Calculated properties

Be2GaO4H (P-3m1), no spin; r2SCAN+rVV10; volume 7.6 Å³ per atom
CrSiN2 (I-42d); r2SCAN+rVV10; largest atomic moment 2.81 μB; magnetisation 0.00 T
Ba2PbV2O8 (R-3m); r2SCAN; theoretical band gap 3.67 eV
La2FeVO6 (P-1); r2SCAN+U; formation energy -3.03 eV per atom
MgFe2F6 (C2/m), element: Fe; PBEsol+U+V (U and V by linear response); largest moment of an atom by PBEsol+U+V 3.44 μB
SrCeN2 (R-3m); the RPA on formation and cohesion (on PBEsol's orbitals); formation energy by the RPA -1.31 eV per atom
SmAu4Hg2 (I4/mmm); r2SCAN; volume 20.7 Å³ per atom
CdNiF5 (C2/c); HSE06; theoretical band gap 3.04 eV
Li2YScO4 (P21/m); the RPA on formation and cohesion (on PBEsol's orbitals); formation energy by the RPA -3.18 eV per atom; cohesive energy by the RPA 5.70 eV per atom
Pr2Fe2O3Se2 (I4/mmm); r2SCAN (remark: 4f moments left out); largest atomic moment 3.20 μB; magnetisation 0.00 T; lead of parallel spins over the best other order -22 meV per magnetic atom
Y2ScIn3 (P-3m1); PBE; volume 25.4 Å³ per atom
Ag2Au4S3 (Pnn2); r2SCAN+rVV10; density 9.13 g/cm³; energy above competing phases 19 meV/atom; cohesive energy 3.50 eV/atom
Th13Co8Au6Pb13 (R3); r2SCAN; volume 25.4 Å³ per atom
PbIBr (lead bromide iodide) (Pnma); HSE06; theoretical band gap 3.50 eV
(NH4)2(Br3)Br (P-42m); r2SCAN+rVV10; formation energy -0.50 eV per atom
SeOCl2 (P-1); r2SCAN+D4; volume 24.9 Å³ per atom
RaMnO2 (Cmce); r2SCAN+U; formation energy -2.34 eV per atom
BaSbF (Pnma); r2SCAN+rVV10; theoretical band gap 0.00 eV
MoNiSiP (Pnma); PBE; volume 13.3 Å³ per atom
NiWN2 (P63/mmc); r2SCAN; density 11.81 g/cm³; cohesive energy 5.81 eV/atom; states at Fermi level 0.017 per eV per atom
ilmenite-type CuVO3 (R-3), gap: HSE06, wavelength: 589, thickness: 500; an independent-particle absorption spectrum (r2SCAN, shifted to HSE06's gap); theoretical height of the onset of absorption above the band gap 0.03 eV; spread of the onset of absorption between polarisations 0.06 eV; absorption coefficient at 589 nm 72.30 per μm; limiting solar efficiency of a film 500 nm thick 31.1 %; refractive index at 589 nm 3.97; birefringence at 589 nm 0.321
ordered Cs0.5Rb0.5H (P4/mmm); r2SCAN+rVV10; density 3.15 g/cm³; energy above competing phases 17 meV/atom; cohesive energy 1.84 eV/atom
Rb2LiRhBr6 (Fm-3m); HSE06 under pressure (with r2SCAN+rVV10's cells and pressures); HSE06 gap's slope with the logarithm of the volume 0.48 eV; least direct HSE06 gap's slope with the logarithm of the volume 0.40 eV
KHoS2 (R-3m); r2SCAN+rVV10; formation energy -2.21 eV per atom
Tl2PbHgTe4 (C222); HSE06; theoretical band gap 0.00 eV
Sr4SnRu3O12 (P21/c); r2SCAN; largest atomic moment 1.13 μB; magnetisation 0.28 T; size of the spin polarisation at Fermi level 100 %; lead of parallel spins over the best other order 43 meV per magnetic atom
Mg2Sn (magnesium stannide) (I4/mmm); PBE; magnetic moment 0.00 μB per atom
ThSe2 (Pnma); rev-vdW-DF2; magnetic moment 0.00 μB per atom
LaHgAlTe4 (I222); r2SCAN; volume 32.4 Å³ per atom
CaSiO(OH)3Cl (P3); r2SCAN+rVV10; volume 11.1 Å³ per atom
ordered HfBr1.5Cl1.5 (Pmmn); r2SCAN+rVV10; density 5.17 g/cm³; energy above competing phases 31 meV/atom; cohesive energy 4.47 eV/atom
TlAl3Te5 (Cm); HSE06; theoretical least direct gap 1.58 eV